DFT results

DFT-r2SCAN run on orthorhombic Al5P3Se3 in Pmm2 finished: static dielectric constant = 8.8
r2SCAN+rVV10 run on orthorhombic NaCdSb in Pnma finished: mean phonon frequency (Na) = 125 cm-1, mean phonon frequency (Cd) = 88 cm-1, mean phonon frequency (Sb) = 101 cm-1